Q: What does GGA-PBEsol give for VCr$_2$CoRh$_4$ in I4/mmm (at 1.5 GPa) (remark: doubtful)?
A: The density of states within about 0.2 eV of the Fermi level is 1.125 states/eV per atom, the spin polarisation near the Fermi level is 26.23 % and the largest spin moment on one atom is 1.383 μB.

Q: What does BLYP give for Co$_4$AgCu in Amm2?
A: The net moment is 1.09 μB per atom.